DFT results

formula, symmetry, case, functional, α at λ = 193 nm [per μm], photovoltaic efficiency limit for an absorber thickness of 500 nm [%], high-frequency dielectric constant ε_∞ in the independent-particle approximation
Ag2CoFeO4, "R-3m, no. 166", "gap: own, wavelength: 193, thickness: 500", r2SCAN+U with independent particles and r2SCAN+U's gap, 105.65, 21.5, 7.89